First-principles data

Q: What does PBEsol on HSE06 geometries give for Sb on N's site in wurtzite GaN (P63mc) (charge +2, spin 1, about C1 symmetry, nucleus: Ga with 3 N at 1.91 to 1.92 Å and 1 Sb at 2.44 Å, 2.44 Å from the atom with the most spin) (remark: the ground state is unsure)?
A: The nuclear quadrupole coupling constant (NQCC) of gallium-69 is 23.4 MHz and the Voronoi spin population of the atom is 0.025 electrons.

Task: estimate the HSE06 result for Cr on Ga's site in beta-Ga2O3 (C2/m) (charge 0, spin 3/2, on the Ga site with 6 O at a mean 2.00 Å, about Cs symmetry, nucleus: Ga with 6 O at 1.94 to 2.08 Å, 3.08 Å from the atom with the most spin, mean of 2 alike).
Answer: nuclear quadrupole coupling constant (NQCC) of gallium-69 10.7 MHz, asymmetry parameter η 0.22, Voronoi spin population of the atom 0.003 electrons, PAW-sphere s spin population of the atom 0.002 electrons and integrated p spin density inside the atomic PAW sphere 0.001 electrons